| compound | space group | case | method | remark | formation energy relative to that of N's most stable site (extreme Al-rich limit, where a native defect costs no energy) [eV] | formation energy relative to that of N's most stable site (extreme Ta-rich limit, where a native defect costs no energy) [eV] | formation energy relative to that of N's most stable site (chemical potentials midway between their two extremes) [eV] |
|---|---|---|---|---|---|---|---|
| Al3Ta | I4/mmm | interstitial N next to a vacancy of Al, vacancy on the 4d Al site, D022 structure | RPBE | not checked against measurements | 2.37 | 0.46 | 1.03 |